formula & space group & case & method & remark & result \\
\hline
PdAgO2 & Pmmm & -1% biaxial strain in the (001) plane & MACE-MPA-0 (machine-learned potential) & without LO-TO splitting & top zone-centre optical mode 478 cm⁻¹ \\
Mg$_2$Ti$_2$Zr & I4/mmm & - & PBEsol & without LO-TO splitting & top zone-centre optical mode 252 cm⁻¹ \\
LaAgZn2 & R-3m & - & PBEsol & - & calculated VBM–CBM gap 0.00 eV \\
ZrSn$_2$S$_3$Se$_3$ & P3m1 & cell parameters taken from ZrPt$_2$S$_3$Se$_3$ & r²SCAN+D3(BJ) & without LO-TO splitting & top zone-centre optical mode 365 cm⁻¹ \\
WSi$_2$C$_3$ & Imm2 & +0.75% uniaxial strain parallel to [001] & PET-OMat-S (machine-learned potential) & - & mean atomic volume 11.4 Å³ per atom \\
Ni$_4$Ga$_3$Ge & P4/mmm & - & PBEsol & - & crystal density 8.926 g cm⁻³; mean nearest-neighbor separation 2.492 Å; unit cell dimension a 2.889 Å; c-axis length 11.52 Å; average first-shell bond length around the Ni site 2.605 Å \\
RbHgBiBr5Cl & P1 & - & r²SCAN & - & crystal density 4.489 g cm⁻³; mean nearest-neighbor separation 2.825 Å; unit cell dimension a 7.260 Å; b lattice parameter 7.298 Å; c-axis length 7.430 Å; average distance between Br and its 2 nearest neighbours 2.851 Å \\
MgZn$_3$S$_2$SeTe & Pm & - & r²SCAN & - & average electron effective mass 0.17 mₑ \\